DD-r²SCANH predicts that the Vac_V× defect in Mg3O4V (Pm-3m, No. 221) (32-atom cell) (remark: doubtful: the run may have ended in a false, metastable or unconverged electronic or spin state) has a calculated widest gap near the Fermi level of 2.220 eV, a calculated gap between filled and empty levels of 0.000 eV and a largest spin moment on one atom of 2.632 μB.
r2SCAN gives the V_O× defect in Na2O4Pd3 (Immm, No. 71) (36-atom cell) a calculated widest gap near the Fermi level of 0.444 eV and a calculated gap between filled and empty levels of 0.444 eV.